Calculated properties

* C [Fd-3m], Be on C's site next to O on C's site, charge +1, spin 1/2, about Cs symmetry, nucleus: C with 4 C at 1.50 to 1.55 Å, 1.5 Å from the atom with the most spin: r²SCAN on HSE06 geometries (remark: in a test radical the isotropic part was over 25% off the all-electron value) ¹³C isotropic hyperfine parameter a_iso -8.79 MHz, ¹³C anisotropic hyperfine parameter b (A∥ = a + 2b) 2.08 MHz
* 4H-SiC, Au incorporated on the Si sublattice (Au_Si), 4H polytype, charge 0, spin 3/2, on the hexagonal site of Si, about C3v symmetry, nucleus: C with 4 Si at 1.88 to 1.89 Å, 4.77 Å from the atom with the most spin, mean of 3 alike: r²SCAN on HSE06 geometries (remark: in a test radical the isotropic part was over 25% off the all-electron value) ¹³C isotropic hyperfine parameter a_iso 5.76 MHz, ¹³C anisotropic hyperfine parameter b (A∥ = a + 2b) 1.32 MHz